Computed values

In2GaAlO6 (P-6m2), -0.5% biaxial strain in the (0001) plane; MACE-MPA-0 (machine-learned potential); strain energy: 0.538 meV per atom; avg. in-plane stress (+ = tension): -1.501 GPa
K2NiGaF7 (Imma); PBE+U; magnetization M: 0.00 Bohr magnetons per atom
Ni5AuSn2 (Amm2); PBEsol; longest Ni bond length in the first coordination shell: 2.784 angstrom
MnFeCo4Ni2 (P3m1, no. 156), ε_biax = -2% in the (0001) plane; LDA; magnetization M: 0.94 Bohr magnetons per atom
Fe5Co2MnNi2 (P4/mmm); PBE; magnetization M: 1.92 Bohr magnetons per atom
NiNaF3 (Pm-3m, no. 221), using the NiHgF3 cell parameters; PBEsol (remark: doubtful); calculated E_gap: 0.00 eV
magnesium hafnate (R3c, no. 161); PBEsol; Voigt–Reuss–Hill shear modulus: 91.46 GPa; E_VRH: 231.7 GPa; elastic stiffness c11: 300.1 GPa; elastic stiffness c12: 122.9 GPa; elastic stiffness c13: 99.02 GPa
CdSnSeTe (Pmm2, no. 25); PET-OMat-S (machine-learned potential); lowest zone-centre optic mode frequency (negative when imaginary): 40.55 cm-1